At the rev-vdW-DF2 level, the band of the Si-O stretch of OH bonded to Si (mixed with the motion of the slab's own bonds; the higher in wavenumber of 2 such; 2 modes per cell) at the reacting site after the step O-H* + SiMe2(NMe2)2 → O-SiMe(NMe2)2* + CH4 on hydroxylated (101) face of α-cristobalite SiO$_{2}$ with 4.9 OH nm⁻² present as single silanols (1.6 nm² supercell) (remark: not checked against measurements; the product may have lower forms) shows an IR intensity per cell from the dynamic dipole normal to the surface of 54 km/mol.